DFT results

Task: estimate the vdW-DF-cx result for a two-dimensional (2D) nanosheet of ZnAl₂S₄ (two layers, turned 180°, S over S) (remark: doubtful).
Answer: work function φ 3.11 eV

Q: What does PBE+D3(BJ) give for a sheet of VS2 (two layers, parallel, S over V)?
A: The work function φ is 5.96 eV.

Q: What does RPBE+D3 give for a sheet of SnTe2 (two layers, turned 180°, Te over Sn)?
A: The work function φ is 5.02 eV.

Q: What does LDA give for a sheet of NbS2 (two layers, turned 180°, S over S)?
A: The work function φ is 6.33 eV.

Q: What does LDA give for a sheet of TaS2?
A: The work function φ is 6.14 eV.

Task: estimate the LDA result for a sheet of IrO2 (two layers, parallel, O over a deeper O).
Answer: work function φ 6.55 eV

Q: What does PBE+D3(BJ) give for a sheet of Cr2S2Se (two layers, parallel, S over S)?
A: The work function φ is 5.03 eV.

Task: estimate the optB88-vdW result for a two-dimensional (2D) nanosheet of TiSe₂ (two layers, turned 180°, Se over Se).
Answer: work function φ 5.69 eV

Q: What does PBE+D3(BJ) give for a two-dimensional (2D) nanosheet of HfSeTe?
A: The work function φ is 4.78 eV.

Q: What does PBE+D3(BJ) give for a two-dimensional (2D) nanosheet of NbNBr (two layers, turned 180°, Br over Br) (remark: doubtful)?
A: The work function φ is 4.61 eV.

Q: What does r2SCAN+rVV10 give for a two-dimensional (2D) nanosheet of PtClBr (two layers, parallel, Br over Br) (remark: doubtful)?
A: The work function φ is 5.39 eV.

Task: estimate the LDA result for a two-dimensional (2D) nanosheet of HfSTe (two layers, parallel, S over Te).
Answer: work function φ 5.51 eV

Q: What does PBE+D3 give for a two-dimensional (2D) nanosheet of InPN₂ (two layers, turned 180°, N over N) (remark: doubtful)?
A: The work function φ is 4.16 eV.

Q: What does PBE+D3(BJ) give for a sheet of InSbSe2Te (two layers, parallel, Te over In)?
A: The work function φ is 5.61 eV.

Task: estimate the rev-vdW-DF2 result for a two-dimensional (2D) nanosheet of CdSiSeTe₂ (remark: doubtful).
Answer: work function φ 4.76 eV

Task: estimate the PBE+D3(BJ) result for a two-dimensional (2D) nanosheet of TiSeTe (two layers, turned 180°, Se over Te) (remark: doubtful).
Answer: work function φ 4.74 eV